First-principles data

crystal & space group & system & functional & remark & surface energy [J/m2] \\
\hline
cubic Tl$_{2}$SiF$_{6}$ (551) & Fm$\bar{3}$m & - & r2SCAN+rVV10 & - & 0.2 \\
orthorhombic Zr$_{2}$O (201) & Pnnm & - & r2SCAN meta-GGA & - & 1.9 \\
AlTi4N3 & P63/mmc & (10-11) surface & r2SCAN meta-GGA & - & 2.1 \\
rhombohedral Ba$_{2}$SnSbN (01$\bar{1}$8) & R3m & - & r2SCAN+rVV10 & perhaps lowered by a distortion & 0.6 \\
rhombohedral WAs$_{2}$Te$_{2}$ (0001) & R3m & - & r2SCAN+rVV10 & - & 0.2 \\
tetragonal Sc$_{4}$GaS$_{3}$ (100) & I4/mmm & - & r2SCAN meta-GGA & - & 0.7 \\
6H-BaTiO$_{3}$ (11$\bar{2}$6) & - & - & r2SCAN meta-GGA & - & 1.2 \\
Pt4HfS6 & C2/m & (001) surface & r2SCAN+D4 & - & 0.8 \\